{"formula": "LiSr7W16O48", "sg": "P1", "xc": "r²SCAN+U", "modulus of rigidity (G) [GPa]": 37, "Young's modulus of elasticity [GPa]": 96}
{"formula": "MgSi2O5", "sg": "P-1", "xc": "r²SCAN+rVV10", "modulus of rigidity (G) [GPa]": 103, "Young's modulus of elasticity [GPa]": 254}
{"formula": "Cd2CaP2", "sg": "P-3m1", "xc": "r²SCAN+rVV10", "modulus of rigidity (G) [GPa]": 39, "Young's modulus of elasticity [GPa]": 98}
{"formula": "mullite-type Mn2PrO5", "xc": "r²SCAN+U", "modulus of rigidity (G) [GPa]": 81, "Young's modulus of elasticity [GPa]": 209}
{"formula": "CuGePS", "sg": "R3m", "xc": "r²SCAN+rVV10", "modulus of rigidity (G) [GPa]": 46, "Young's modulus of elasticity [GPa]": 119}
{"formula": "Zn2Sn2As3N", "sg": "C2", "xc": "r²SCAN+rVV10", "modulus of rigidity (G) [GPa]": 40, "Young's modulus of elasticity [GPa]": 102}
{"formula": "Y4SiN3", "sg": "P63/mmc", "xc": "r2SCAN", "modulus of rigidity (G) [GPa]": 93, "Young's modulus of elasticity [GPa]": 227}
{"formula": "Ba2GeSe4", "sg": "Ama2", "xc": "r²SCAN+rVV10", "modulus of rigidity (G) [GPa]": 14, "Young's modulus of elasticity [GPa]": 37}
{"formula": "Heusler InZrAu2", "xc": "r²SCAN+rVV10", "modulus of rigidity (G) [GPa]": 29, "Young's modulus of elasticity [GPa]": 82}
{"formula": "Mg3Al2Ge3O12", "sg": "Ia-3d", "xc": "r2SCAN", "modulus of rigidity (G) [GPa]": 69, "Young's modulus of elasticity [GPa]": 179}
{"formula": "6H-MoCr2Ba3O9", "xc": "r2SCAN", "modulus of rigidity (G) [GPa]": 86, "Young's modulus of elasticity [GPa]": 215}
{"formula": "pyrite-type RhTe2", "xc": "r²SCAN+rVV10", "modulus of rigidity (G) [GPa]": 58, "Young's modulus of elasticity [GPa]": 147}
{"formula": "naumannite (Ag2Se)", "xc": "r²SCAN+rVV10", "modulus of rigidity (G) [GPa]": 15, "Young's modulus of elasticity [GPa]": 42}
{"formula": "GaCdCuS3", "sg": "P-4", "xc": "r2SCAN", "modulus of rigidity (G) [GPa]": 28, "Young's modulus of elasticity [GPa]": 75}
{"formula": "Cu4MgSr", "sg": "F-43m", "xc": "r2SCAN", "modulus of rigidity (G) [GPa]": 21, "Young's modulus of elasticity [GPa]": 58}
{"formula": "Tl3(CO3)F", "sg": "P21", "xc": "r²SCAN+rVV10", "modulus of rigidity (G) [GPa]": 11, "Young's modulus of elasticity [GPa]": 30}
{"formula": "Au2La6N", "sg": "P2_1/c", "xc": "r2SCAN", "modulus of rigidity (G) [GPa]": 13, "Young's modulus of elasticity [GPa]": 35}
{"formula": "pyrochlore V2Er2O7", "xc": "r2SCAN", "modulus of rigidity (G) [GPa]": 101, "Young's modulus of elasticity [GPa]": 262}
{"formula": "Ga2Sc7Te2", "sg": "Imm2", "xc": "r²SCAN+rVV10", "modulus of rigidity (G) [GPa]": 43, "Young's modulus of elasticity [GPa]": 107}
{"formula": "Mn3CrSe6", "sg": "R-3", "xc": "r2SCAN", "modulus of rigidity (G) [GPa]": 26, "Young's modulus of elasticity [GPa]": 67}
{"formula": "CaSi7N10", "sg": "Pc", "xc": "r2SCAN", "modulus of rigidity (G) [GPa]": 96, "Young's modulus of elasticity [GPa]": 242}
{"formula": "ordered HgSn0.5Ge0.5As2", "sg": "I-4", "xc": "r²SCAN+rVV10", "modulus of rigidity (G) [GPa]": 28, "Young's modulus of elasticity [GPa]": 72}
{"formula": "ZnGa2Ge3Te2", "sg": "C2", "xc": "r2SCAN", "modulus of rigidity (G) [GPa]": 32, "Young's modulus of elasticity [GPa]": 80}
{"formula": "Co7Mn", "sg": "Im-3m", "xc": "r2SCAN", "modulus of rigidity (G) [GPa]": 108, "Young's modulus of elasticity [GPa]": 273}
{"formula": "AlCr3B4", "sg": "Pmmm", "xc": "r2SCAN", "modulus of rigidity (G) [GPa]": 194, "Young's modulus of elasticity [GPa]": 451}
{"formula": "Cu2SrO2", "sg": "I4_1/amd", "xc": "r2SCAN", "modulus of rigidity (G) [GPa]": 30, "Young's modulus of elasticity [GPa]": 80}
{"formula": "Ag3Pd2Y3", "sg": "Cmcm", "xc": "r²SCAN+rVV10", "modulus of rigidity (G) [GPa]": 30, "Young's modulus of elasticity [GPa]": 80}
{"formula": "pyrite-type RuO2", "xc": "r2SCAN", "modulus of rigidity (G) [GPa]": 160, "Young's modulus of elasticity [GPa]": 399}
{"formula": "chalcopyrite LiGaTe2", "sg": "I-42d", "xc": "r²SCAN+rVV10", "modulus of rigidity (G) [GPa]": 14, "Young's modulus of elasticity [GPa]": 37}
{"formula": "MgSr3Se4", "sg": "P4/mmm", "xc": "r²SCAN+rVV10", "modulus of rigidity (G) [GPa]": 32, "Young's modulus of elasticity [GPa]": 79}
{"formula": "half-Heusler BiNiMg", "sg": "F-43m", "xc": "r2SCAN", "modulus of rigidity (G) [GPa]": 39, "Young's modulus of elasticity [GPa]": 101}
{"formula": "MnSbS3", "sg": "C2/m", "xc": "r²SCAN+rVV10", "modulus of rigidity (G) [GPa]": 16, "Young's modulus of elasticity [GPa]": 43}